Within r2SCAN-D4//ωB97X-D3(BJ), the gas-phase ion-pair formation e⁻ + AlMe3(CO) → AlMe2(CO)⁺ + CH3⁻ + e⁻ (remark: not checked against measurements) is found to have a reaction threshold energy from thermochemistry at 0 K of 9.25 eV.

the gas-phase dissociative ionization e⁻ + MoO(Me-amd)2 → Mo(Me-amd)2⁺ + O + 2 e⁻ (Me-amd: N,N'-dimethylacetamidinato) was studied in PBE0-D3(BJ)//ωB97X-D3(BJ) (remark: not checked against measurements), where its reaction threshold energy from thermochemistry at 0 K equals 12.12 eV.

Within CCSD(T)//ωB97X-D3(BJ), the gas-phase dissociative electron attachment e⁻ + SiH3(OiPr) → SiH3 + OiPr⁻ (remark: not checked against measurements) is found to have a reaction threshold energy from thermochemistry at 0 K of 2.97 eV.

electron-impact polar dissociation of PdS gas to S⁻ + Pd⁺ was studied in r2SCAN-D4//ωB97X-D3(BJ) (remark: not checked against measurements; includes a large, rough spin-orbit shift), where its reaction threshold energy from thermochemistry at 0 K equals 9.52 eV.